Formula & Case & Theory & Remark & Result \\
\hline
amorphous SiO₂ surface with a coverage of 4.1 OH/nm² & etch step (*O)3SiF + SF4(g) → (*O)2SiF2 + *OSF3 (SF4 breaking the Si-O back bond), reacting Si: initial d(Si-F) = 1.58 Å, d(Si-O) = 1.60, 1.61, 1.63 Å, 1.60 Å bond broken, 1.45 nm² supercell & RPBE//r2SCAN+rVV10 & r2SCAN+rVV10 missed its lab check on barriers; one patch of a glass that a learned potential made; one site of one small amorphous model; the reference surface relaxed to a lower form; the surface is metastable, as it has a lower form & forward barrier from the adsorbed state 1.19 eV; transition-state energy minus the sum of the isolated reactant energies 1.26 eV; back-reaction barrier 0.08 eV; overall forward barrier (maximum energy rise between any two states in reaction order) 1.45 eV \\
Cl-covered Si(001)-2×1 & reaction H2(g) + Cl* → H* + HCl(g) (exchange with a surface group; the two bonds swap partners) at a surface Si atom, 2.36 nm² supercell & RPBE//r2SCAN+rVV10 & not checked against measurements & Ea (relative to the adsorbed state) 2.33 eV; ΔE‡ measured from the infinitely separated reactants 2.34 eV; ΔE‡_rev (adsorbed products) 1.80 eV \\